We ran HSE06 on AuHf7O16 (space group P1, #1) and found that its calculated E_g is 1.83 eV. When SrZrO3 (space group Pnma) (no spin) is calculated with r2SCAN+rVV10, the enthalpy of formation is -3.65 eV atom⁻¹. As measured, SrZrO3 (Pnma) has a formation enthalpy of -1767.3 kJ/mol (298 K).